| crystal | case | functional | remark | passivation reaction energy (negative if exothermic) exchanging atoms with H2 molecules (Fermi level at mid-gap of amorphous InGaZnO4) [eV] |
|---|---|---|---|---|
| oxygen-vacancy–hydrogen complex near the amorphous SiO2/amorphous InGaZnO4 interface (model no. 2) | z = 5.7 Å into amorphous SiO2, with z = 0 at interface 2 | DFT-r2SCAN | one site in one model; the passivant doesn't stay bonded at the defect; its depth differs with its charge; not checked against measurements | -0.94 |